Simulation summary

With GAM, we obtain for BaSrUCoO6 (F-43m) (remark: doubtful) a computed band-gap energy of 0.00 eV. Calculations on RuPb<sub>2</sub> intermetallic (No. 140) with HSE yield a computed band-gap energy of 0.00 eV.